DFT results

At the HSE06+D3(BJ)//r²SCAN+rVV10 level, one W atom adsorbed on Si(111) with each topmost Si atom capped by a single H (adsorbate–surface reactions permitted) (remark: the same calculation in r2SCAN+rVV10 missed its lab check; it reacts with the surface, and a lower structure may well be missing) shows an energy required to remove the adatom from the surface to vacuum as a free atom of 4.61 eV.

According to GGA-PBEsol, an isolated Mn adatom on Ru(0001) (prior to any reaction with the substrate) (remark: the same calculation in r2SCAN+rVV10 missed its lab check) has an energy required to remove the adatom from the surface to vacuum as a free atom of 3.99 eV.

At the RPBE level, an In adatom on bare TiN(100) (prior to any reaction with the substrate) (remark: the same calculation in r2SCAN+rVV10 missed its lab check) shows an energy required to remove the adatom from the surface to vacuum as a free atom of 1.12 eV.